DFT results

Formula & Symmetry & Case & Theory & Remark & Energy of substitution [eV] \\
\hline
AgCuHgGeTe4 & I-4 & germanium-site antimony, 1 in 4 & r2SCAN meta-GGA & - & 0.62 \\
ZrTi2SnS8 & P3m1 & sulfur-site chlorine (site 2 of 8), 1 in 24 & SevenNet-l3i5+D3(BJ) (machine-learned potential) & - & -0.71 \\
2H-BaNiO3 & P63/mmc & Ge substituting for Ni, 1 in 6 & HSE06 hybrid DFT & doubtful & -2.50 \\
TiSn4S5Se5 & P3m1 & selenium-site phosphorus (site 3 of 5), 1 in 15 & vdW-DF3-opt2 & doubtful: it includes the strain energy of another functional's geometry & 1.64 \\
MgSnSi2O7 & C2 & silicon-site gallium, 1 in 6 & vdW-DF2 & doubtful: it includes the strain energy of another functional's geometry & 4.99 \\
In6Ga2PtO8 & Fm-3m & indium-site thallium, 1 in 12 & r2SCAN+rVV10 & doubtful: it includes the strain energy of another functional's geometry & 1.48 \\
Sc2AgGa2 & C2/m & Ti substituting for Sc (next to 4 Ag and 6 Ga), 1 in 12 & PET-OMAD-S (machine-learned potential) & - & 0.79 \\
Pt5Ni3Si8 & Pm & nickel-site cobalt (site 1 of 3), 1 in 6 & vdW-DF-C09 & doubtful: it includes the strain energy of another functional's geometry & -0.24 \\
Zr2Cu2Zn & P4/mbm & zinc-site indium, 1 in 6 & vdW-DF3-opt2 & doubtful: it includes the strain energy of another functional's geometry & -0.52 \\
CoAgAl3 & P3m1 & aluminum-site gallium (8-fold site), 1 in 18 & r2SCAN meta-GGA & - & 0.26 \\
CoSn2 & I4/mcm & tin-site tantalum, 1 in 16 & HSE06 hybrid DFT & - & 0.15 \\
BaPtSn3 & I4mm & As substituting for Sn (8-fold site), 1 in 15 & optB88-vdW & doubtful: it includes the strain energy of another functional's geometry & 0.15 \\